Calculated properties

r2SCAN+rVV10 run on a-SiO2 slab with 4.1 surface OH per nm², (1,3-cyclohexadiene)(methylcyclopentadienyl)iridium adsorbed, 1.45 nm² of surface per supercell (remark: one patch of a glass that a learned potential made; the slab has a lower form) finished: d_min(Ir_molecule–H_surface) = 2.49 Å, net Bader charge of the adsorbed molecule = 0.11 e